Simulation summary

## chalcopyrite CuBSe2
LDA results
calculated band gap: 1.34 eV

## Y2Sc2Si2N (I4/mmm, tetragonal)
PBEsol results
bulk modulus K: 103 GPa

## Mg4Mn4Si3Ge (I4mm, tetragonal)
rev-vdW-DF2 results
remark: not the ground state
calculated band gap: 0.00 eV

## Cu3Ni4Ge2 (P-3m1, trigonal)
r2SCAN+rVV10 results
average volume per atom: 11.3 Å³ per atom